crystal; space group; functional; remark; result
LaPdSiN; P4/nmm; DFT (PBEsol); -; "softest optical mode frequency at q = 0 (negative if unstable) 105.8 cm⁻¹; phonon-limited in-plane resistivity ρ_ab at 300 K 29.29 uOhm cm; c-axis resistivity due to electron-phonon scattering at 300 K 25.62 uOhm cm; λ_ep 0.375; electronic mean free path at T = 300 K 6.539 nm"
MgScYAl; F-43m; PET-OMAD-S (machine-learned potential); without LO-TO splitting; highest phonon wavenumber at q = 0 (without LO–TO splitting) 257 cm⁻¹